Calculated properties

Calculations on the elementary step CH3CH* → CH3* + CH* on Al3Sc(111) with mixed Al/Sc termination with harmonic transition-state theory on optB88-vdW//rev-vdW-DF2 (remark: the same calculation in rev-vdW-DF2 missed its lab check on barriers) yield a log10 kf(200 °C) in s⁻¹ of -3.6, a log10 kf(300 °C) in s⁻¹ of -0.4, a log10 kf(400 °C) in s⁻¹ of 1.8 and a common logarithm of the rate constant of the back reaction in s⁻¹ per site, at 300 °C and unit coverages of 2.3.

With HSE06 + transition-state theory with a kT/h prefactor, we obtain for V_O near the a-HfO2/a-Al2O3 interface (1.9 Å into the amorphous HfO2 from interface 1, total charge +2, reaction: H in the O vacancy + H on a nearby anion → the vacancy + H2) (remark: one path at one site in one model; the reactants have a lower arrangement; not checked against measurements) a log10 of the zero-point-energy-corrected forward reaction frequency in Hz (s⁻¹) at 125 °C of 5.3 and a log10 of the zero-point-energy-corrected forward reaction frequency in Hz (s⁻¹) at 400 °C of 8.6.

With r2SCAN+rVV10, we obtain for the reaction Mo(CO)6 → Mo(CO)5* + CO on OH/H-terminated Si(100)-(2×1) (one of each per dimer, all OH on the same side of the dimer row) (lateral cell area: 1.18 nm²) a dTS(Mo–O) of the bond formed in the reaction of 2.75 Å, a dTS(Mo–C) of the bond cleaved in the reaction of 2.75 Å, a lower bound on the imaginary frequency along the reaction coordinate at the transition state of 129 cm-1 and a ZPE(TS) − ZPE(separated reactants) of -0.01 eV.

With PBE0-D3(BJ), we obtain for the gas-phase reaction IrCp(CO)2 + NH3 → Ir(NH2)(CO)2 + CpH (remark: not checked against measurements) a heat of reaction at 298 K (ΔH, negative if exothermic) of 153.7 kJ mol⁻¹ and a ΔS of reaction at T = 298 K and p = 1 bar of 24 J/(mol K).